Simulation summary

We ran r2SCAN+rVV10 on Sr8ON3 (space group P63mc) and found that its nearest-neighbour Sr–N distance is 2.57 angstrom and its nearest-neighbour Sr–O distance is 2.57 angstrom.
We ran r2SCAN+rVV10 on RbLiB2Br8 (space group R-3) and found that its nearest-neighbour B–Br distance is 2.01 angstrom, its nearest-neighbour Li–Br distance is 2.77 angstrom and its nearest-neighbour Rb–Br distance is 3.66 angstrom.